Relaxed structures from a DFT study of these cases:
- an O vacancy with added F near the interface of amorphous ZrO2 on amorphous Al2O3
- an O vacancy near the interface of amorphous ZrO2 on amorphous Al2O3

They can include metastable forms and reference structures, such as a clean host or a free molecule. Learned potentials proposed many of the starting structures, and made any amorphous part.

A periodic cell (Al52FO157Zr40, charge -1), relaxed in HSE06:
250
Lattice="11 0 0 0 11 0 0 0 23.5601" pbc="T T T"
Al 3.275 7.121 0.112
O 0.709 4.491 0.161
Zr 0.028 6.541 0.186
Zr 4.622 2.195 0.412
O 7.154 7.275 0.443
Zr 1.101 9.445 0.422
O 9.605 3.068 0.526
O 2.289 0.124 0.602
O 3.732 5.389 0.556
Zr 8.126 1.764 0.814
O 10.121 8.261 1.086
Zr 8.068 8.909 1.067
Zr 4.486 9.951 1.077
O 1.681 7.544 1.261
O 4.386 7.73 1.448
O 8.612 10.917 1.359
O 7.41 4.993 1.595
O 0.856 1.93 1.679
O 6.323 9.798 1.745
Zr 5.319 5.717 1.911
O 4.344 1.014 1.984
O 4.983 3.6 1.983
O 10.238 5.84 2.123
Zr 0.012 3.796 2.178
O 0.744 9.802 2.405
O 6.954 1.564 2.549
O 3.316 9.818 2.728
Zr 2.058 0.553 2.776
O 1.59 4.29 3.133
Zr 10.664 8.006 3.109
O 8.48 8.928 3.114
Zr 3.026 7.875 3.298
Zr 8.275 5.328 3.413
O 3.937 6.066 3.38
O 6.643 6.691 3.352
Zr 7.422 10.75 3.466
Zr 5.177 2.307 3.563
O 9.476 3.584 3.551
O 1.306 7.065 3.884
O 9.096 0.702 4.115
O 3.285 1.528 4.11
O 6.932 3.876 4.157
O 9.372 6.945 4.379
O 6.03 9.537 4.437
O 0.969 0.738 4.474
O 4.403 3.807 4.666
Zr 2.67 4.925 4.676
Zr 7.445 7.927 4.857
Zr 8.367 2.446 4.968
O 10.877 8.909 5
O 6.53 1.36 5.071
O 3.478 8.32 5.236
Zr 10.393 10.814 5.509
O 7.513 5.934 5.631
O 8.425 9.71 5.607
O 1.818 3.409 5.728
Zr 5.868 4.648 5.912
Zr 2.321 1.429 5.974
O 9.926 1.832 6.246
O 10.149 5.175 6.245
O 4.189 5.832 6.246
O 1.571 5.928 6.212
Zr 10.839 7.147 6.2
Zr 4.811 9.507 6.154
O 4.159 0.458 6.315
O 7.653 3.429 6.628
O 6.505 8.318 6.636
O 1.291 10.897 6.782
O 4.876 3.237 7.169
Zr 0.712 4.252 7.323
Zr 3.044 6.958 7.402
O 1.157 8.122 7.444
Zr 5.787 1.434 7.488
Zr 8.482 5.193 7.501
O 9.276 7.373 7.584
Zr 7.847 9.67 7.57
O 9.944 10.393 7.551
O 7.798 0.784 7.747
O 6.403 5.287 7.882
O 5.848 10.363 7.899
O 1.468 2.331 7.956
O 3.801 8.807 7.969
Zr 9.592 1.569 8.274
O 9.876 3.646 8.339
Zr 0.779 9.866 8.451
O 0.268 5.77 8.76
O 4.059 1.055 8.917
Zr 5.053 4.273 8.973
O 6.202 2.51 9.211
O 4.095 6.185 9.295
O 10.985 0.663 9.545
O 8.539 5.569 9.526
O 8.425 9.23 9.465
Zr 4.342 10.083 9.535
O 3.182 3.689 9.636
Zr 2.272 1.838 9.756
O 2.233 10.448 9.8
Zr 1.913 5.455 9.891
Zr 9.564 7.358 9.86
O 0.139 8.681 10.057
O 9.009 2.17 10.155
O 5.775 8.516 10.162
O 0.836 3.777 10.57
Zr 9.628 4.115 10.566
O 2.305 7.309 10.577
O 5.891 10.986 10.665
O 5.52 4.112 11.037
Zr 4.483 7.297 11.009
Zr 5.633 1.925 11.066
O 10.502 6.068 11.226
Zr 7.36 9.621 11.155
O 3.694 9.143 11.42
Zr 10.226 0.938 11.476
O 3.736 1.675 11.451
O 8.451 7.837 11.54
Zr 1.579 8.986 11.594
O 1.33 1.518 11.71
O 8.269 0.334 11.926
O 8.217 4.468 12.111
Al 6.508 4.854 12.233
O 6.136 6.587 12.178
O 10.243 2.833 12.253
Al 0.951 3.303 12.312
O 10.983 10.15 12.3
F 3.341 5.979 12.431
Al 2.751 1.28 12.897
O 6.476 2.123 12.898
Al 10.789 6.304 12.934
Al 7.563 7.358 13.066
O 1.144 7.496 13.117
O 7.009 9.112 13.133
O 0.741 4.841 13.275
O 2.131 10.523 13.395
Al 8.116 1.352 13.486
O 2.226 2.931 13.548
O 9.088 6.333 13.711
O 4.243 0.693 13.833
O 9.845 0.803 13.825
Al 2.679 6.688 13.935
O 6.593 4.669 14.009
Al 8.382 4.574 14.083
Al 0.331 10.71 14.057
O 3.538 8.244 14.187
Al 5.639 1.564 14.385
O 8.635 2.849 14.426
Al 3.588 10.07 14.437
O 7.037 0.477 14.679
O 4.358 5.922 14.729
Al 6.873 9.696 14.803
Al 1.515 4.085 14.855
O 6.769 7.361 14.892
O 0.846 1.213 15.101
Al 10.212 2.148 15.074
Al 4.917 7.587 15.21
Al 5.403 4.665 15.298
O 1.922 5.837 15.324
O 5.202 9.539 15.419
O 10.814 9.664 15.395
O 5.235 2.865 15.53
O 10.82 3.837 15.509
O 8.232 9.19 15.819
O 8.403 5.221 15.964
O 3.049 10.793 15.966
Al 8.198 7.307 16.061
Al 2.182 1.336 16.235
O 2.38 3.193 16.19
O 9.976 7.088 16.377
O 9.591 1.231 16.47
Al 9.316 10.431 16.535
Al 10.206 5.181 16.617
Al 0.043 8.47 16.68
O 4.359 7.443 16.879
O 5.833 4.894 17.065
Al 2.179 6.229 17.052
Al 4.36 10.31 17.169
Al 5.476 2.449 17.301
O 5.246 0.783 17.382
O 1.603 7.915 17.359
O 7.222 2.854 17.531
Al 7.623 4.658 17.502
O 0.653 5.497 17.586
Al 8.482 1.66 17.739
O 7.371 7.165 17.674
O 10.348 9.714 17.811
O 8.019 10.975 17.817
O 2.438 1.536 17.947
Al 2.506 3.374 17.985
Al 5.642 7.658 18.021
O 9.529 4.346 18.1
O 3.157 5.19 18.098
O 5.574 9.389 18.211
O 2.985 10.06 18.398
O 4.372 3.178 18.577
Al 4.875 4.998 18.633
Al 2.131 8.654 18.89
Al 6.94 10.209 18.933
O 1.129 3.539 19.158
O 7.584 5.107 19.246
O 9.1 2.043 19.314
Al 0.097 5.045 19.26
Al 2.667 0.491 19.449
O 5.307 6.595 19.362
Al 10.678 10.368 19.429
Al 8.012 6.927 19.456
O 9.746 6.79 19.672
O 7.694 8.811 19.718
O 0.845 0.614 19.764
Al 8.771 3.817 19.767
O 0.655 8.963 19.837
O 1.117 6.212 20.197
O 3.021 7.91 20.188
O 6.684 0.402 20.283
Al 0.979 2.293 20.403
O 5.307 4.432 20.448
O 2.732 1.99 20.463
Al 3.953 3.209 20.584
Al 0.004 7.527 20.618
O 9.434 10.784 20.575
Al 8.239 1.269 20.71
O 10.206 4.206 20.751
O 3.721 10.614 20.768
O 7.778 3.02 21.026
Al 2.683 6.295 21.033
Al 5.704 6.068 21.178
O 7.261 6.927 21.168
Al 5.252 0.25 21.443
O 2.959 4.507 21.362
Al 7.247 8.658 21.428
Al 3.947 8.857 21.405
O 5.034 2.208 21.601
O 5.655 9.337 21.668
Al 6.349 3.443 21.855
O 4.307 6.933 21.942
O 0.433 2.398 22.11
O 0.043 8.027 22.32
Al 9.506 10.634 22.333
O 8.454 1.024 22.477
Al 10.321 3.835 22.573
O 6.37 5.053 22.591
O 8.397 9.292 22.593
O 1.938 6.328 22.681
O 9.405 5.477 22.966
Al 2.473 4.524 23.13
O 3.119 8.911 23.07
O 0.053 10.93 23.074
O 5.061 0.303 23.219
O 2.75 2.75 23.447
Al 1.244 1.512 23.511
O 6.557 2.665 23.499
Al 7.73 5.697 23.524

A periodic cell (Al52FO157Zr40, charge +3), relaxed in HSE06:
250
Lattice="11 0 0 0 11 0 0 0 23.5601" pbc="T T T"
O 0.735 4.495 0.128
Zr 0.033 6.519 0.199
Zr 1.138 9.459 0.268
Zr 4.639 2.196 0.428
O 2.33 0.123 0.513
O 9.617 3.051 0.518
O 3.884 5.359 0.506
O 6.961 7.147 0.541
Zr 8.118 1.761 0.767
O 9.85 8.113 1.001
Zr 7.921 8.841 0.967
Zr 4.424 9.983 1.067
O 1.346 7.661 1.425
O 8.513 10.89 1.361
O 4.301 7.728 1.467
O 0.872 1.91 1.625
O 7.452 4.928 1.59
O 6.24 9.753 1.748
Zr 5.423 5.723 1.917
O 4.32 0.992 1.996
O 5.013 3.597 2.049
Zr 0.007 3.755 2.147
O 10.193 5.687 2.069
O 0.583 9.979 2.21
O 6.95 1.575 2.564
Zr 2.027 0.577 2.729
O 3.197 9.791 2.73
Zr 10.648 8.254 2.894
O 1.656 4.272 3.032
O 8.473 8.947 3.054
Zr 8.4 5.338 3.339
Zr 3.004 7.849 3.285
Zr 7.468 10.743 3.343
O 3.953 6.068 3.386
O 6.705 6.653 3.386
Zr 5.208 2.294 3.587
O 9.567 3.585 3.625
O 1.197 7.168 3.898
O 3.257 1.623 4.073
O 9.041 0.727 4.22
O 7.054 3.938 4.215
O 9.466 6.998 4.297
O 6.092 9.605 4.428
O 0.988 0.728 4.47
Zr 2.782 4.768 4.537
O 4.528 3.81 4.741
Zr 7.524 7.932 4.839
O 10.935 9.089 4.824
Zr 8.396 2.517 5.04
O 6.503 1.542 5.238
O 3.487 8.24 5.267
Zr 10.377 10.866 5.537
O 1.784 3.356 5.685
O 7.633 6.014 5.731
Zr 0.152 7.188 5.711
O 8.517 9.619 5.676
Zr 2.359 1.399 5.924
Zr 5.999 4.699 5.963
O 1.763 5.878 5.985
Zr 4.865 9.483 6.089
O 4.201 0.431 6.229
O 10.036 1.935 6.333
O 10.314 5.449 6.442
O 4.335 5.844 6.426
O 6.513 8.31 6.596
O 7.84 3.548 6.724
O 1.329 10.904 6.805
O 5.003 3.28 7.215
Zr 0.787 4.221 7.236
Zr 3.038 6.968 7.334
O 1.097 8.094 7.284
Zr 5.836 1.399 7.394
Zr 8.564 5.362 7.584
Zr 7.895 9.575 7.6
O 9.95 10.405 7.573
O 7.841 0.802 7.747
O 9.037 7.542 7.886
O 3.766 8.778 7.935
O 5.876 10.327 7.869
O 1.58 2.416 7.987
O 6.513 5.34 7.996
Zr 9.548 1.731 8.316
O 10.078 3.841 8.421
Zr 0.723 9.84 8.35
O 1.708 5.614 8.467
O 3.992 0.968 8.803
Zr 5.243 4.239 9.004
O 6.19 2.406 9.21
Zr 4.363 10.058 9.449
O 4.07 6.288 9.452
O 10.904 0.764 9.555
O 8.628 5.653 9.649
O 8.44 9.398 9.638
Zr 2.336 1.719 9.699
O 3.338 3.646 9.743
O 2.142 10.46 9.775
Zr 9.417 7.56 9.907
O 0.246 8.543 9.996
O 5.844 8.517 10.239
O 9.052 2.412 10.283
Zr 2.352 5.301 10.316
O 5.874 0.006 10.594
O 0.831 4.069 10.73
Zr 9.648 4.314 10.844
O 5.872 4.037 11.009
Zr 5.717 1.92 11.127
Zr 4.547 7.355 11.157
Zr 7.301 9.771 11.245
O 3.637 9.183 11.255
O 3.795 1.607 11.418
O 10.342 6.253 11.386
Zr 10.214 1.135 11.518
O 2.306 7.109 11.486
Zr 1.522 9.172 11.508
O 1.351 1.642 11.66
O 8.586 8.052 11.844
F 3.863 5.377 11.946
O 8.185 0.486 11.951
O 10.938 10.294 12.189
O 6.144 6.604 12.259
Al 1.077 3.431 12.401
Al 6.465 4.872 12.376
O 10.364 3.024 12.471
O 8.236 4.657 12.469
Al 2.762 1.269 12.848
Al 9.976 7.254 12.791
O 6.421 2.112 13.036
Al 7.281 7.519 13.248
O 0.578 7.888 13.182
O 6.73 9.21 13.159
O 1.375 5.101 13.327
Al 1.976 6.785 13.27
O 2.073 10.485 13.325
Al 8.039 1.265 13.616
O 2.317 2.874 13.575
O 4.179 0.62 13.822
O 9.813 0.804 13.805
O 8.762 6.896 14.046
O 3.291 7.963 13.993
Al 0.273 10.695 14.044
O 6.37 4.619 14.155
Al 8.179 4.394 14.274
Al 5.558 1.458 14.441
Al 3.461 10.038 14.416
O 8.557 2.734 14.554
O 6.928 0.373 14.778
Al 1.729 4.039 14.87
O 4.024 5.569 14.908
O 6.427 7.398 14.934
Al 6.677 9.596 14.913
O 0.862 1.195 15.045
Al 10.255 2.152 15.039
Al 4.615 7.526 15.16
O 10.939 3.883 15.345
O 4.927 9.415 15.348
O 2.681 5.638 15.443
O 10.755 9.65 15.383
Al 5.289 4.392 15.506
O 5.198 2.631 15.72
O 8.147 9.127 15.794
O 8.452 5.146 15.895
Al 8.279 7.247 15.883
O 2.989 10.772 15.975
O 2.455 3.131 16.219
Al 2.139 1.312 16.257
O 10.043 7.039 16.368
O 9.671 1.214 16.451
Al 9.277 10.394 16.518
Al 10.329 5.187 16.552
Al 0.053 8.454 16.697
O 4.185 7.22 16.859
O 5.828 4.875 17.11
Al 2.483 6.3 17.205
Al 4.239 10.25 17.217
O 0.869 5.471 17.407
O 1.627 7.918 17.383
Al 5.567 2.253 17.484
Al 7.655 4.766 17.513
O 7.418 6.958 17.532
O 7.271 2.864 17.553
O 8 0.006 17.732
O 5.356 0.561 17.662
Al 8.556 1.671 17.706
O 10.323 9.686 17.799
Al 5.662 7.471 17.873
O 2.489 1.492 17.955
Al 2.563 3.328 18.029
O 5.519 9.194 17.963
O 9.627 4.447 18.064
O 3.228 5.106 18.284
O 2.941 10.048 18.446
O 4.447 3.072 18.622
Al 4.954 4.884 18.732
Al 6.73 10.291 18.709
Al 2.075 8.657 18.939
O 1.117 3.518 19.084
Al 0.152 5.042 19.164
O 9.162 2.035 19.29
O 7.623 5.088 19.274
O 5.383 6.542 19.312
Al 8.014 6.963 19.394
Al 10.639 10.367 19.411
Al 2.622 0.499 19.492
O 7.558 8.846 19.503
O 9.74 6.858 19.623
O 0.797 0.628 19.74
Al 8.805 3.8 19.765
O 0.626 8.982 19.873
O 6.645 0.391 20.217
O 1.103 6.215 20.18
O 3.019 7.891 20.186
Al 0.899 2.32 20.374
O 2.671 2.02 20.468
O 5.294 4.41 20.488
Al 10.976 7.527 20.625
O 9.378 10.736 20.55
Al 8.218 1.228 20.653
Al 3.914 3.198 20.657
O 10.257 4.178 20.717
O 3.687 10.639 20.783
O 7.772 2.972 20.973
Al 2.671 6.283 21.028
Al 5.799 6.074 21.133
O 7.297 7.019 21.113
Al 7.226 8.764 21.235
Al 5.248 0.263 21.436
O 2.933 4.521 21.388
Al 3.953 8.884 21.356
O 5.022 2.197 21.626
O 5.638 9.372 21.613
Al 6.366 3.427 21.828
O 4.387 6.93 21.884
O 0.425 2.388 22.104
O 0.092 8.03 22.331
Al 9.466 10.605 22.308
O 8.422 1.004 22.451
O 6.479 5.049 22.504
O 8.313 9.28 22.54
Al 10.341 3.834 22.552
O 2.031 6.384 22.761
O 9.417 5.471 22.933
O 0.03 10.905 23.013
O 3.161 8.876 23.051
O 5.088 0.306 23.23
Al 2.512 4.539 23.159
Al 1.283 1.526 23.458
O 6.558 2.694 23.501
O 2.78 2.762 23.451
Al 7.757 5.665 23.524
Al 3.543 7.074 23.517

A periodic cell (Al52O158Zr40), relaxed in r2SCAN:
250
Lattice="11 0 0 0 11 0 0 0 23.5601" pbc="T T T"
O 0.73 4.495 0.143
Zr 0.042 6.535 0.198
Zr 1.099 9.437 0.329
Zr 4.619 2.196 0.417
O 2.299 0.117 0.51
O 9.593 3.081 0.511
O 3.863 5.318 0.487
O 7.018 7.183 0.548
Zr 8.108 1.774 0.793
O 9.961 8.21 1
Zr 7.974 8.875 0.992
Zr 4.454 9.955 1.062
O 8.574 10.909 1.383
O 1.419 7.596 1.46
O 4.333 7.675 1.459
O 0.846 1.928 1.617
O 7.423 4.922 1.59
O 6.277 9.778 1.732
O 4.321 0.973 1.983
Zr 5.359 5.703 1.952
O 4.994 3.586 2.062
O 10.212 5.776 2.11
Zr 0.018 3.781 2.184
O 0.605 9.918 2.287
O 6.929 1.555 2.55
Zr 2.028 0.559 2.69
O 3.212 9.77 2.699
Zr 10.632 8.123 2.985
O 8.479 8.901 3.072
O 1.56 4.211 3.276
Zr 2.934 7.815 3.283
Zr 8.327 5.305 3.367
O 3.873 6.008 3.395
O 6.635 6.633 3.424
Zr 7.512 10.752 3.44
Zr 5.213 2.283 3.597
O 9.521 3.575 3.581
O 3.219 1.657 4.002
O 1.167 7.12 4.003
O 9.131 0.785 4.145
O 7.011 3.934 4.258
O 1 0.715 4.444
O 9.376 6.931 4.369
O 6.064 9.525 4.364
Zr 2.758 4.815 4.744
O 4.499 3.774 4.777
Zr 7.462 7.916 4.862
O 10.825 9.002 4.901
Zr 8.418 2.522 5.08
O 6.604 1.421 5.16
O 3.459 8.281 5.209
Zr 10.41 10.861 5.506
O 8.405 9.768 5.581
O 7.521 6.016 5.837
Zr 2.429 1.34 5.869
Zr 10.929 7.1 5.943
O 1.996 3.31 6.037
O 4.282 0.483 6.066
Zr 5.864 4.723 6.065
O 1.593 5.855 6.132
Zr 4.849 9.511 6.05
O 10.004 1.948 6.332
O 10.194 5.142 6.352
O 4.167 5.868 6.354
O 6.524 8.353 6.639
O 7.679 3.482 6.779
O 1.358 10.902 6.787
O 4.965 3.289 7.268
O 1.063 8.16 7.298
Zr 5.867 1.481 7.383
Zr 0.697 4.186 7.41
Zr 2.888 7.095 7.389
O 9.966 10.394 7.507
Zr 8.479 5.275 7.638
Zr 7.867 9.753 7.557
O 9.415 7.307 7.694
O 7.89 0.839 7.801
O 3.691 8.984 7.779
O 5.864 10.41 7.817
O 6.381 5.327 8.146
O 0.959 2.242 8.286
Zr 9.708 1.678 8.398
Zr 0.752 9.91 8.435
O 9.918 3.868 8.536
O 3.917 1.014 8.622
O 1.33 5.702 8.598
O 6.157 2.317 9.248
O 3.152 3.725 9.304
Zr 5.218 4.156 9.256
O 3.515 6.884 9.299
Zr 4.293 10.095 9.401
O 8.451 9.206 9.494
O 10.636 0.364 9.704
Zr 2.391 1.851 9.689
O 8.614 5.694 9.7
Zr 9.589 7.478 9.82
O 2.173 10.576 9.76
O 0.418 8.487 10.039
O 5.859 8.478 10.16
O 9.122 2.34 10.329
Zr 2.282 5.424 10.368
O 5.902 10.925 10.491
O 0.899 3.925 10.687
Zr 9.744 4.258 10.837
O 4.284 5.266 10.93
O 6.304 3.837 11.06
Zr 4.573 7.298 11.123
Zr 5.994 1.778 11.231
O 3.633 9.202 11.225
Zr 7.311 9.641 11.151
O 10.528 6.224 11.315
O 3.961 1.744 11.352
Zr 10.209 1.026 11.601
O 1.445 1.553 11.606
Zr 1.6 9.049 11.669
O 2.517 7.007 11.803
O 8.701 8.005 11.781
O 8.066 0.491 11.936
O 6.25 6.57 12.233
O 10.964 10.207 12.276
Al 1.18 3.319 12.378
Al 6.662 4.861 12.384
O 10.455 2.933 12.501
O 8.467 4.707 12.495
Al 2.897 1.238 12.774
Al 10.053 7.192 12.753
O 1.491 4.977 13.12
O 6.798 9.199 13.115
O 6.475 2.117 13.168
Al 7.35 7.505 13.24
O 0.636 7.809 13.235
O 2.115 10.495 13.358
O 2.384 2.765 13.6
Al 2.048 6.692 13.625
O 4.319 0.507 13.673
Al 8.041 1.237 13.678
O 9.791 0.733 13.823
O 8.836 6.907 14.041
O 6.609 4.572 14.137
O 3.361 8.128 14.089
Al 0.324 10.687 14.082
Al 8.367 4.4 14.301
Al 3.54 9.996 14.428
Al 5.569 1.397 14.492
O 8.614 2.713 14.575
O 4.292 5.604 14.597
O 6.971 0.336 14.835
Al 1.712 4.22 14.815
O 6.491 7.474 14.922
Al 6.698 9.544 14.918
Al 10.28 2.159 15.041
O 0.84 1.211 15.056
Al 4.624 7.28 15.083
O 10.891 3.936 15.314
Al 5.33 4.452 15.338
O 1.865 6.008 15.323
O 10.791 9.659 15.412
O 5.006 9.535 15.472
O 5.168 2.649 15.682
O 8.191 9.137 15.805
O 8.477 5.181 15.931
Al 8.287 7.264 15.893
O 3.079 10.935 15.907
Al 2.175 1.434 16.177
O 2.397 3.282 16.183
O 10.019 7.061 16.427
O 9.685 1.231 16.473
Al 9.28 10.414 16.525
Al 10.329 5.212 16.593
Al 0.045 8.461 16.707
O 4.171 7.213 16.799
O 5.818 4.858 17.048
Al 2.322 6.315 17.036
Al 4.302 10.282 17.135
Al 5.529 2.319 17.449
O 1.601 7.951 17.397
Al 7.627 4.757 17.502
O 7.379 7.014 17.533
O 7.253 2.871 17.564
O 0.763 5.495 17.587
O 7.996 0.027 17.742
O 5.353 0.621 17.696
Al 8.554 1.692 17.711
Al 5.605 7.509 17.831
O 10.299 9.69 17.817
O 2.446 1.583 17.903
Al 2.48 3.426 17.987
O 5.493 9.223 18.044
O 9.573 4.402 18.082
O 3.172 5.165 18.159
O 2.945 10.086 18.359
O 4.391 3.122 18.611
Al 4.888 4.936 18.642
Al 6.726 10.319 18.722
Al 2.108 8.689 18.91
O 1.103 3.542 19.155
Al 0.109 5.062 19.237
O 9.158 2.044 19.306
O 7.597 5.131 19.266
O 5.333 6.566 19.277
Al 2.641 0.525 19.405
Al 8.002 7.007 19.365
Al 10.644 10.374 19.407
O 7.591 8.894 19.524
O 9.729 6.892 19.637
O 0.815 0.628 19.706
Al 8.772 3.823 19.75
O 0.655 9.005 19.872
O 6.65 0.402 20.238
O 3.018 7.904 20.176
O 1.074 6.217 20.26
Al 0.93 2.289 20.376
O 5.288 4.431 20.443
O 2.691 1.993 20.464
Al 3.924 3.202 20.582
Al 10.981 7.563 20.623
O 9.406 10.768 20.566
Al 8.218 1.248 20.662
O 10.185 4.241 20.747
O 3.694 10.63 20.734
O 7.749 2.988 20.968
Al 2.671 6.291 21.017
Al 5.789 6.08 21.081
O 7.275 7.038 21.09
Al 7.228 8.778 21.246
Al 5.234 0.277 21.418
O 2.932 4.513 21.355
Al 3.947 8.889 21.352
O 5.014 2.211 21.597
O 5.635 9.374 21.638
Al 6.341 3.448 21.816
O 4.381 6.92 21.875
O 0.401 2.403 22.086
O 0.109 8.063 22.334
Al 9.47 10.629 22.319
O 8.41 1.018 22.461
O 6.465 5.072 22.488
O 8.336 9.289 22.537
Al 10.313 3.852 22.552
O 2.03 6.373 22.754
O 9.405 5.503 22.965
O 0.024 10.939 23.044
Al 2.495 4.52 23.123
O 3.157 8.861 23.056
O 5.064 0.315 23.209
Al 1.236 1.508 23.447
O 2.744 2.744 23.436
O 6.539 2.713 23.494
Al 7.733 5.679 23.53
Al 3.538 7.058 23.515
